Computed values

- BaSi(PO4)2 (R-3m, #166): DFT-r2SCAN mh* (ab plane) 2.1 m_e, effective mass of holes in the c direction 4.3 m_e
- Rb2AsOF5 (I4mm, #107): DFT-r2SCAN mh* (ab plane) 4.7 m_e
- Li2ScNpSe4 (P2/m, #10): DFT-r2SCAN b-axis hole effective mass 0.25 m_e, hole effective mass along a direction 12° from [101] 2.8 m_e, hole effective mass along a direction 13° from [10−1] 12 m_e
- AgInGa4Te8 (C2, #5): r²SCAN+rVV10 hole effective mass at 4° from the normal to the bc plane 0.35 m_e, b-axis hole effective mass 0.70 m_e, valence-band hole effective mass at an angle of 4° to c 1.4 m_e
- ordered CuAlTe1.5Se0.5 (C2, #5): r²SCAN+rVV10 mh at 22° to the (001) plane normal 0.29 m_e, b-axis hole effective mass 0.66 m_e, hole effective mass at 22° from the a axis 1.7 m_e
- PbCd3(CO3)4 (R32): DFT-r2SCAN mh* (ab plane) 1.9 m_e, effective mass of holes in the c direction 3.8 m_e
- Li4MgReO6 (C2): DFT-r2SCAN b-axis hole effective mass 6.0 m_e, hole effective mass at 5° from the normal to the bc plane 13 m_e, valence-band hole effective mass at an angle of 5° to c 46 m_e
- Ba2OSe (Pnma, #62): r²SCAN+rVV10 effective mass of holes in the c direction 2.6 m_e, hole eff. mass (a direction) 2.7 m_e, b-axis hole effective mass 2.9 m_e
- C13H10ClN3OS (P-1, #2): r²SCAN+rVV10 hole effective mass at 9° from the a axis 19 m_e
- Na2Ba2UO2S4 (P-1, #2): DFT-r2SCAN hole effective mass along a direction 5° from [1−10] 1.7 m_e, hole effective mass along a direction 19° from [11−1] 4.3 m_e, hole effective mass along a direction 12° from [111] 6.4 m_e
- NaTlZrF6 (P-31c, #163): DFT-r2SCAN mh* (ab plane) 2.5 m_e, effective mass of holes in the c direction 1.2 m_e
- K2ZnCr4O14·2H2O (P-1, #2): DFT-r2SCAN hole effective mass along a direction 11° from [1−11] 9.3 m_e, hole effective mass along a direction 23° from [011] 22 m_e, hole effective mass at 21° from the a axis 31 m_e
- C34H42Si4 (P-1, #2): r²SCAN+rVV10 hole effective mass along a direction 3° from [1−10] 3.1 m_e, hole effective mass at 27° from the normal to the bc plane 6.2 m_e
- CrSbO4 (P21/c): r²SCAN+U effective mass of holes in the c direction 3.4 m_e, b-axis hole effective mass 15 m_e
- NaAg2AuCl8 (P2/m, #10): r²SCAN+rVV10 b-axis hole effective mass 3.6 m_e, hole effective mass along a direction 14° from [10−1] 10 m_e, hole effective mass along a direction 6° from [101] 44 m_e
- KLu(C2O4)2·4H2O (I41/a, #88): r²SCAN+rVV10 mh* (ab plane) 3.4 m_e, effective mass of holes in the c direction 28 m_e